Computed values

Calculations on a Zn atom (bonded to 5 O at 1.99 to 2.25 Å) in amorphous oxide of In and Zn in the atomic ratio 5:1 (defect-free quenched configuration #2) with r²SCAN with semicore states (remark: such values missed their lab check; a learned potential made the glass) yield a ⁶⁷Zn NMR quadrupolar coupling parameter C_Q of 22.2 MHz.

With ωB97M-V/SMD//B3LYP-D4 with no outer waters, we obtain for [Hf(C2H4NO2)(OH)3(H2O)2]⁰(aq) (distorted pentagonal bipyramidal, singlet, ligand bound by 1 O on N and 1 carbonyl O, protonated at amide N; ligand, in any protonation state: acetohydroxamate) a Hf partial atomic charge (IAO) of 1.67 e, an intrinsic atomic orbital charge on the acetohydroxamate ligand of -0.43 e, a mean IAO charge of the aqua ligands of 0.17 e, a mean q_IAO per OH ligand of -0.53 e and a highest IAO charge on any H atom of 0.439 e.

With r²SCAN ΔSCF on r²SCAN+rVV10 geometries, we obtain for a Cl atom (bonded to 3 Ru of the surface) of reacted SnCl4 (split into Cl3Sn (on O and Ru) and Cl (on Ru)) on Ru(0001), with a quarter layer of O in hcp hollows (2×2) (coverage 0.99 per nm²) (remark: its lab check passed, but had no case like this; other products may be lower) a Cl 2p3/2 core-electron binding energy (CEBE) from E_F on a scale anchored to one measured line of 198.45 eV.

Calculations on orthorhombic RhSi in Pnma, No. 62 (0.2 at.% Rh-rich) with PBEsol + dilute-defect thermodynamics (remark: the same calculation in r2SCAN missed its lab check on diffusion in compounds; a lower path may exist) yield a Q_eff for Rh vacancy-mediated diffusion, ∥ b, 300 °C (E_f + E_m) of 6.54 eV, a Q_eff ∥ b (300 °C, Rh antisite-vacancy pair, formation + migration) of 1.10 eV, a Q_eff ∥ b (300 °C, Si antisite-vacancy pair, formation + migration) of 11.97 eV and an effective E_a of diffusion by the divacancy mechanism at 300 °C, b direction, sum of formation and migration energies of 5.03 eV.

With LC-ωPBE-D3(BJ)/SMD//B3LYP-D4, we obtain for the aqueous reaction H7F2N3Si3 (SMILES F[Si]1(F)N[SiH2]N[SiH2]N1) + H2O → SiF2(OH)(NHSiH2NHSiH2NH2) (1 M in pure H2O, no dissociation, no explicit solvent waters) (remark: checked against only a few measurements) a Gibbs free energy change for the reaction at 25 °C of -24.6 kJ mol⁻¹.

Calculations on an O atom (bonded to 1 In, 1 Ga and 2 Zn; 3.59 Å from the defect) at interstitial H (charge -1; as H on metal; nearest metals Zn at 1.7 Å, Ga at 1.7 Å, Zn at 2.9 Å, Zn at 3.0 Å and In at 3.3 Å) in a-InGaZnO (In:Ga:Zn = 1:1:2) with HSE06 on r²SCAN geometries (remark: such values missed their lab check; a learned potential made the glass; usually not the lowest form at this charge; includes a lasting rearrangement of the glass) yield a nuclear quadrupole coupling constant C_Q of ¹⁷O of -1.63 MHz.

With rev-vdW-DF2 on r²SCAN+rVV10 geometries, we obtain for the reaction Si-O + HF → Si-F + H-O of one molecule with one Si-O bond in methyl-terminated OSG (SiCOH) with Me/Si ≈ 0.67 (Si27C18O45H54 cell) (one site selected for low final-state energy, d(Si–O) = 1.64 Å, ∠Si–O–Si = 134°, attacked Si with 3 O and 1 C neighbors, leaving O with 2 Si) (remark: the same calculation in r2SCAN+rVV10 missed its lab check on reaction energies; the glass is a bond-switching model) an energy change on reaction, starting from the free gas and the gas-free glass (negative when favoured) of -0.70 eV.

Calculations on a N–C defect pair (NO–CO) in monoclinic HfZrO4 in Pc, No. 7 (polar orthorhombic phase, Hf and Zr in alternate (001) planes, charge +3, on the O site with 2 Hf at 2.04 to 2.13 Å and 1 Zr at 2.17 Å and the O site with 2 Hf at 2.13 to 2.25 Å and 2 Zr at 2.13 to 2.26 Å, atom: Hf with 5 O at 2.05 to 2.14 Å, 1 N at 2.22 Å and 1 C at 2.32 Å, 2.2 Å from the defect) with HSE06 ΔSCF on r²SCAN geometries (remark: such values missed their lab check, which had only other elements; the frozen core may make Hf's shifts 10 to 20% too large) yield a Hf 4f core-level shift relative to the perfect crystal of 0.09 eV.

Calculations on the gas-phase dissociative ionization e⁻ + SnH2Ph → SnH2 + Ph⁺ + 2 e⁻ with r²SCAN-D4//ωB97X-D3(BJ) (remark: not checked against measurements) yield a thermochemical threshold at 0 K of 10.35 eV.

Calculations on a gain peak (mostly the O-H stretch of weakly hydrogen-bonded OH bonded to Si) in the infrared difference spectrum (after less before, reacting groups only, field normal to the surface, 20 cm-1 line width) of the step O-H* + SiMe3Cl → O-SiMe2Cl* + CH4 on amorphous SiO2 with 4.1 OH per nm² (1.5 nm² cell) with r²SCAN+rVV10 (remark: such values missed their lab check in r2SCAN+rVV10; one small patch, and a learned potential made the glass; the product may have lower forms) yield a harmonic vibrational frequency of 3583 cm⁻¹.

Calculations on the reaction O-H* + HfCp2Cl2 → O-Hf(C5H5)Cl2* + CpH (HfCp2Cl2 = dichlorobis(cyclopentadienyl)hafnium) at a full inhibitor layer of acetylacetone (enol) (bound by Hacac + OH* → C5H7O2* + H2O; 3.3 per nm²), less one molecule per cell, on OH-terminated amorphous HfO2 (6.7 OH nm⁻²) (surface cell area 1.19 nm²) with r²SCAN+rVV10 (remark: not checked against measurements; from a constrained structure, not a true saddle; one patch of a glass that a learned potential made) yield an energy of the transition state with respect to the separated reactants of 1.87 eV, an energy barrier with respect to the adsorbed state of 2.55 eV and a shift of the transition-state energy by the inhibitor, inhibited less uninhibited surface, each at its best site of 2.58 eV.

With PBEsol, we obtain for Ruddlesden-Popper-type Ca4Hf3O10 (stress-free P21/c structure, axes of the undistorted Ruddlesden-Popper cell, a ≤ b) (remark: not checked against measurements; the Ruddlesden-Popper cell can't hold tilts that may lower it) a mean bridging-anion bond angle between neighbouring octahedra of 146.3 degrees and a greatest deviation of any interaxial angle from 90° of 1.7 degrees.

With ωB97M-V/C-PCM//B3LYP-D4, we obtain for Si–Si scission by aqueous NH4⁺/HF2⁻ in SiH(SiH3)2-SiH3 (Si cluster model) (reactants plus 3 explicit H2O, preformed etchant complex conc. 1 M, associative mechanism) (remark: this method missed its lab check) a complexation free energy at 25 °C (reactant complex minus separated reactants) of 35.4 kJ mol⁻¹, a ΔG‡(TS1) vs. separated reactants (Si–F formation, 25 °C) of 91.4 kJ mol⁻¹, a free energy ΔG of the reaction intermediate referenced to infinitely separated reactants (adduct, 25 °C) of 78.5 kJ mol⁻¹, a G(TS2) − G(separated reactants) for Si–Si breaking with 2 H transfers at 25 °C of 131.5 kJ mol⁻¹ and a Gibbs free energy of the product complex relative to the separated reactants at 25 °C of -42.0 kJ mol⁻¹.

With transition-state theory on optB88-vdW//r²SCAN+rVV10, we obtain for the reaction O-H* + HfCp2Me2 → O-Hf(C5H5)Me2* + CpH (HfCp2Me2 = bis(cyclopentadienyl)dimethylhafnium) on β-Si3N4(0001) with 6.0 OH and 6.0 NH per nm² (1.50 nm² cell, gas at 10 Pa) (remark: r2SCAN+rVV10 missed its lab check on sticking probabilities; the slab has a lower form; with estimated vibrations) a base-10 logarithm of the per-site net rate in s⁻¹ at 150 °C, assuming no competing reactions of -11.2, a base-10 logarithm of the per-site net rate in s⁻¹ at 250 °C, assuming no competing reactions of -9.4, a base-10 logarithm of the per-site net rate in s⁻¹ at 350 °C, assuming no competing reactions of -8.2 and a base-10 logarithm of the per-site net rate in s⁻¹ at 450 °C, assuming no competing reactions of -7.3.

Calculations on the mean line of the regular W atoms inside the electrode in a stack of monoclinic HfO2(010) between W(110) electrodes with 5.6 more O per nm² with PBEsol on r²SCAN geometries (remark: one small model of the interface) yield a std. dev. over atoms of the initial-state W 4f BE shift of 0.03 eV.

With HSE06 on r²SCAN geometries, we obtain for an In atom (bonded to 5 O at 2.05 to 2.36 Å) in amorphous oxide of In and Zn in the atomic ratio 1:1 (defect-free quenched configuration #4) (remark: such values missed their lab check, which had only other elements; a learned potential made the glass) a ¹¹⁵In nuclear quadrupole coupling constant (C_Q) of 287 MHz.

With r²SCAN+rVV10, we obtain for perovskite CaTiO3 with 1 Zr for Ti in 8 formula units (stress-free, space group P1, pseudocubic axes a ≤ b ≤ c) (remark: not checked against measurements; the cell is polar, so this may be a frozen ferroelectric's response; includes local shifts around the defects) an ionic polarisation using formal charges of 7.7 μC/cm2.

Calculations on the Ni(NH2) + Cl⁺ + 2e⁻ channel in the electron ionization of gas-phase NiCl(NH2) with CCSD(T)//ωB97X-D3(BJ) (remark: not checked against measurements; spin-contaminated) yield a thermochemical threshold at 0 K of 17.10 eV.

With scalar-relativistic LDA, we obtain for an isolated neutral Pt–Pt atom pair (state: lowest found, energy reference: free atoms) (remark: not checked against measurements) an energy relative to the separated atoms at R = 1 Å of 324.6 eV and an energy relative to the separated atoms at R = 1.1 Å of 199.3 eV.

Calculations on the loss of one O atom from adsorbed WOI to the W(110) surface, leaving WI* and O* with harmonic transition-state theory on optB88-vdW//rev-vdW-DF2 (remark: the same calculation in rev-vdW-DF2 missed its lab check on barriers) yield a log10(k_1/s⁻¹), forward step, T = 200 °C of 3.3, a log10(k_1/s⁻¹), forward step, T = 300 °C of 4.9 and a log10(k_1/s⁻¹), forward step, T = 400 °C of 6.0.

Calculations on a substrate-free layer, 1.69 nm thick, parallel to the (111) plane of cubic PtAl in P213, No. 198 (thickness: 24 atomic layers, surfaces: nonequivalent, top termination: Pt, cut 0.87 Å above the next Al layer) with PBEsol on rescaled r²SCAN geometries (remark: not checked against measurements) yield an energy per atom relative to the bulk crystal at 0 K of 0.228 eV per atom and an effective surface energy γ_eff at 0 K (excess energy per nominal area) of 2.13 J/m2.

With HSE06 on r²SCAN geometries, we obtain for an O atom (neighbours Zn at 1.89 Å (which has 4 O), Zn at 1.91 Å (3 O), In at 2.07 Å (5 O); 2.46 Å from the defect) at an O vacancy (charge 0; the missing O was bonded to 1 In, 1 Ga and 1 Zn; nearest metals In at 1.4 Å, Ga at 1.6 Å, Zn at 2.3 Å, Zn at 2.8 Å and Zn at 3.0 Å) in am-InGaZnO4 (remark: such values missed their lab check; a learned potential made the glass) a nuclear quadrupole coupling constant C_Q of ¹⁷O of 3.92 MHz and an EFG tensor asymmetry of 0.36.

Calculations on charge-compensated Gd/Ga co-doped polar orthorhombic ZrO2 (Pca2_1) with Gd on 3.12% and Ga on 3.12% of cation sites and vacancies on 1.56% of O sites (fully relaxed, one Zr30GdGaO63 SQS, uniform switching through the tetragonal P4_2/nmc structure) with r2SCAN (remark: the same calculation in r2SCAN+rVV10 missed its lab check; real films switch at far lower fields) yield a forward intrinsic coercive field (maximum-slope estimate from the switching path) of 5.4 MV/cm and an intrinsic coercive field from the maximum slope of the switching path, backward of 4.1 MV/cm.

Calculations on the reaction [C6H13S]* + Mo(CO)6 → [C6H13S]Mo(CO)5* + CO at a full inhibitor layer of hexanethiol (bound by HexSH + OH* → C6H13S* + H2O; 4.5 per nm²) on OH-terminated amorphous Al2O3 (7.2 OH nm⁻²) (cell footprint 1.11 nm², gas pressure set to 10 Pa) with transition-state theory on HSE06-D3(BJ)//r²SCAN+rVV10 (remark: not checked against measurements; from a constrained structure, not a true saddle; one patch of a glass that a learned potential made; the slab has a lower form; with estimated vibrations) yield an Arrhenius activation energy referenced to the adsorbed state at 250 °C of 3.25 eV, a log10 of the forward rate constant from the adsorbed state (s⁻¹) at 250 °C of -19.0, a base-10 logarithm of the reverse rate coefficient in s⁻¹ at 250 °C of -2.1 and a log10 of the fraction of impinging molecules that react at 250 °C of -31.8.

With PBE0-D3(BJ)/SMD//B3LYP-D4, we obtain for cleavage of the Si–O bond in Si(OSiH3)2(CH3)-OSiH3, a molecular model of low-k organosilicate glass, by aqueous H2SO4 (reactants plus 3 explicit H2O, preformed etchant complex conc. 1 M, associative mechanism) (remark: this method missed its lab check; the change with temperature is unreliable) a log10 k (Eyring, per bond, k in s⁻¹, 80 °C, 1 M preassociated etchant) of -1.9 and a log10 k (Eyring, per bond, k in s⁻¹, 160 °C, 1 M preassociated etchant) of -1.0.

With RPBE//PBE0-D3(BJ), we obtain for the gas-phase reaction Co(iPr-dad)2 → Co(CH3CH(CH3)NCHCHNCHCH3)(iPr-dad) + CH3 (iPr-dad: 1,4-diisopropyl-1,4-diazabutadiene) (remark: not checked against measurements) a heat of reaction, ΔH, at 298 K of 178.9 kJ mol⁻¹.

With r2SCAN, we obtain for S substituting for Sc at the Σ3 (112)[1-10] symmetric tilt grain boundary in L12 Al3Sc (one solute atom per 1.64 nm²) (remark: not checked against measurements) an E_seg,min (from a substitutional site in bulk Al3Sc, negative if bound) of -1.98 eV.

With ωB97M-V//ωB97X-D3(BJ), we obtain for gaseous As(vinyl)3 (name: trivinylarsine) an energy of the relaxed cation relative to the cation at the neutral geometry of -0.76 eV.

With scalar-relativistic r²SCAN, we obtain for an isolated pair of neutral K and Sn atoms (lowest electronic state found) an energy of the highest occupied orbital at an internuclear distance of 1.2 Å of -3.19 eV, an energy of the highest occupied orbital at an internuclear distance of 1.3 Å of -3.10 eV, an energy of the highest occupied orbital at an internuclear distance of 1.4 Å of -3.03 eV, an energy of the highest occupied orbital at an internuclear distance of 1.5 Å of -2.98 eV, an energy of the highest occupied orbital at an internuclear distance of 1.6 Å of -2.94 eV and an energy of the highest occupied orbital at an internuclear distance of 1.8 Å of -2.87 eV.

With HSE06, we obtain for V_O with NH added, near the amorphous HfO2/amorphous InGaZn4O7 interface (d_int = 0.2 Å (in a-HfO2, from interface #1)) (remark: one site in one model; the glass itself may hold the carrier; the passivant doesn't stay bonded at the defect; includes a wider rearrangement of the stack; this method missed its lab check) a (+3/0) charge transition level above the VBM of amorphous InGaZn4O7 of 1.96 eV.

With B2GP-PLYP-D3(BJ)//ωB97X-D3(BJ), we obtain for the gas-phase dissociation Sn(vinyl)4 → Sn(vinyl)3 + C2H3 (remark: not checked against measurements) a ΔE_diss(0 K) of 3.27 eV.

With rev-vdW-DF2, we obtain for Mo(CO)3 adsorbed on Mo(110) precovered with 11.4 O per nm² (1.75 nm² cell) (remark: this method missed its lab check on clean surfaces; the layer rearranges into a higher form than its reference, and a lower one may exist; the layer has a lower arrangement that the search missed; the clean surface's cell may differ in width) a ΔΔE_ads vs. clean surface (positive = weaker binding) of 2.91 eV.